Within r2SCAN-D4/SMD//B3LYP-D4, the aqueous Y(OH)F(H2O)-OY(OH)2(H2O) + HCl reaction (Y–O cleavage, Y2O3 cluster model) (3 extra explicit H2O, [preassociated etchant] = 1 M, via initial coordination of the entering group to the metal) (remark: this method missed its lab check; includes the metal's uptake of water; the metal may hold too few waters; forms with a further bridge, which can be much lower, were left out) is found to have a Gibbs energy change ΔG for forming the prereaction complex from the separated reactants at 25 °C of -135.0 kJ/mol, a ΔG of TS1 for Y-Cl bond formation at 25 °C with respect to the separate reactants of -114.5 kJ/mol and a ΔG of the product complex vs. separated reactants (25 °C) of -110.7 kJ/mol.
Within PBE0-D3(BJ)/SMD//B3LYP-D4, the aqueous cleavage of the Si-O bond of SiH(SiH3)2-OH (a cluster model of silicon) by OH⁻ (microsolvated by 3 extra waters, 1 mol/L etchant, associative route) (remark: this method missed its lab check) is found to have a Gibbs energy change ΔG for forming the prereaction complex from the separated reactants at 25 °C of -15.2 kJ/mol, a ΔG of TS1 for Si-O bond formation at 25 °C with respect to the separate reactants of 39.7 kJ/mol, a Gibbs free energy of the intermediate (adduct) relative to the separated reactants at 25 °C of 20.0 kJ/mol, a ΔG(TS2, Si–O cleavage + H transfer) vs. separated reactants at 25 °C of 40.5 kJ/mol and a ΔG of the product complex vs. separated reactants (25 °C) of -15.4 kJ/mol.
Within r2SCAN-D4/SMD//B3LYP-D4, aqueous HF/H3O⁺ etching of the Si-N bond of Si(OH)2-NH within the Si(OH)2NH(SiH2NH) ring (cluster representing silicon nitride) (3 extra explicit H2O, [preassociated etchant] = 1 M, associative mechanism) (remark: this method missed its lab check) is found to have a Gibbs energy change ΔG for forming the prereaction complex from the separated reactants at 25 °C of -12.0 kJ/mol.
the aqueous Hf(OH)F2-OHf(OH)3 + HCl reaction (Hf–O cleavage, HfO2 cluster model) (3 extra explicit H2O, [preassociated etchant] = 1 M, via initial coordination of the entering group to the metal) was studied in r2SCAN-D4/SMD//B3LYP-D4 (remark: this method missed its lab check; includes the metal's uptake of water; the metal may hold too few waters; forms with a further bridge, which can be much lower, were left out), where its Gibbs energy change ΔG for forming the prereaction complex from the separated reactants at 25 °C equals -112.9 kJ/mol, its ΔG of TS1 for Hf-Cl bond formation at 25 °C with respect to the separate reactants equals -93.1 kJ/mol, its free energy at 25 °C of the intermediate with the bond unbroken and a new non-aqua ligand on the metal centre, relative to the isolated reactants equals -142.5 kJ/mol, its Gibbs energy at 25 °C of the second transition state, where the hafnium–oxygen bond breaks, referenced to infinitely separated reactants equals -80.6 kJ/mol and its ΔG of the product complex vs. separated reactants (25 °C) equals -100.1 kJ/mol.